Computed values

We ran PBE on rutile iridium(IV) oxide and found that its density of states within about 0.2 eV of the Fermi level is 0.511 states/eV per atom.